First-principles data

Formula  Space group  Method  Result
FeNi6Pd2  C2/m  DFT-r2SCAN  3d-projected electron count per Fe site in the occupied bands 6.5; barycentre of the filled part of the Fe 3d band referenced to the Fermi energy -3.65 eV; 3d-projected electron count per Ni site in the occupied bands 8.8; barycentre of the filled part of the Ni 3d band referenced to the Fermi energy -2.16 eV; 4d-projected electron count per Pd site in the occupied bands 9.3; barycentre of the filled part of the Pd 4d band referenced to the Fermi energy -3.70 eV
KTlHfCl6  P-31c  r2SCAN+rVV10  3p-projected electron count per K site in the occupied bands 6.0; band center ε_3p − E_VBM of occupied K states -11.76 eV; 6s-projected electron count per Tl site in the occupied bands 2.0; band center ε_6s − E_VBM of occupied Tl states -2.88 eV; 6p-projected electron count per Tl site in the occupied bands 0.7; 5d-projected electron count per Hf site in the occupied bands 2.4
NaSc4F12  I4/mmm  DFT-r2SCAN  3d-projected electron count per Sc site in the occupied bands 1.1; barycentre of the filled part of the Sc 3d band referenced to the Fermi energy -7.93 eV; 2p-projected electron count per F site in the occupied bands 5.6; barycentre of the filled part of the F 2p band referenced to the Fermi energy -8.79 eV
La6N5F  C2/m  DFT-r2SCAN  5d-projected electron count per La site in the occupied bands 1.5; barycentre of the filled part of the La 5d band referenced to the Fermi energy -2.58 eV; 4f-projected electron count per La site in the occupied bands 0.2; barycentre of the filled part of the La 4f band referenced to the Fermi energy -2.48 eV; 2p-projected electron count per N site in the occupied bands 4.0; barycentre of the filled part of the N 2p band referenced to the Fermi energy -2.71 eV
CsCdMnCl5  C2/c  r2SCAN+U+rVV10  3p-projected electron count per Cl site in the occupied bands 5.7; band center ε_3p − E_VBM of occupied Cl states -1.66 eV
C20H26MnN4O12S2  P-1  r2SCAN+rVV10  2p-projected electron count per C site in the occupied bands 2.6; band center ε_2p − E_VBM of occupied C states -6.12 eV; 2p-projected electron count per O site in the occupied bands 5.0; band center ε_2p − E_VBM of occupied O states -4.67 eV; 3p-projected electron count per S site in the occupied bands 1.2; band center ε_3p − E_VBM of occupied S states -7.59 eV
Tb2Fe2Si2C  C2/m  DFT-r2SCAN  5d-projected electron count per Tb site in the occupied bands 2.2; 3d-projected electron count per Fe site in the occupied bands 6.9; barycentre of the filled part of the Fe 3d band referenced to the Fermi energy -2.38 eV; 3p-projected electron count per Si site in the occupied bands 3.0; barycentre of the filled part of the Si 3p band referenced to the Fermi energy -3.10 eV; 2p-projected electron count per C site in the occupied bands 3.2
Mn15O20Br6  Fm-3m  r2SCAN+U  3d-projected electron count per Mn site in the occupied bands 4.9; band center ε_3d − E_VBM of occupied Mn states -4.06 eV; 2p-projected electron count per O site in the occupied bands 5.0; band center ε_2p − E_VBM of occupied O states -3.95 eV; 4p-projected electron count per Br site in the occupied bands 5.5; band center ε_4p − E_VBM of occupied Br states -2.08 eV
BaCoAgP  P4/nmm  DFT-r2SCAN  5p-projected electron count per Ba site in the occupied bands 6.0; barycentre of the filled part of the Ba 5p band referenced to the Fermi energy -14.07 eV; 3d-projected electron count per Co site in the occupied bands 8.0; barycentre of the filled part of the Co 3d band referenced to the Fermi energy -2.19 eV; 4d-projected electron count per Ag site in the occupied bands 9.9; barycentre of the filled part of the Ag 4d band referenced to the Fermi energy -4.74 eV
CuAlOTe  P4/nmm  DFT-r2SCAN  3d-projected electron count per Cu site in the occupied bands 9.7; barycentre of the filled part of the Cu 3d band referenced to the Fermi energy -3.45 eV; 3p-projected electron count per Al site in the occupied bands 0.9; barycentre of the filled part of the Al 3p band referenced to the Fermi energy -5.42 eV; 2p-projected electron count per O site in the occupied bands 5.1; barycentre of the filled part of the O 2p band referenced to the Fermi energy -7.23 eV
Ta2NiTe6  C2/m  r2SCAN+rVV10  3d-projected electron count per Ni site in the occupied bands 8.9; barycentre of the filled part of the Ni 3d band referenced to the Fermi energy -1.72 eV; 5d-projected electron count per Ta site in the occupied bands 4.0; barycentre of the filled part of the Ta 5d band referenced to the Fermi energy -2.67 eV; 5s-projected electron count per Te site in the occupied bands 1.8; barycentre of the filled part of the Te 5s band referenced to the Fermi energy -11.41 eV
Zr2Ti4N3S3  C2/c  DFT-r2SCAN  4d-projected electron count per Zr site in the occupied bands 2.7; barycentre of the filled part of the Zr 4d band referenced to the Fermi energy -3.87 eV; 3d-projected electron count per Ti site in the occupied bands 2.7; barycentre of the filled part of the Ti 3d band referenced to the Fermi energy -2.99 eV; 2p-projected electron count per N site in the occupied bands 4.1; barycentre of the filled part of the N 2p band referenced to the Fermi energy -5.60 eV